Simulation summary

With r²SCAN, we obtain for a (100)-oriented surface of Al₃PAs₂ (space group #119) (t_film = 4.0 Å) (remark: doubtful: it includes the strain energy of another functional's geometry) a surface formation energy of 0.7 J/m².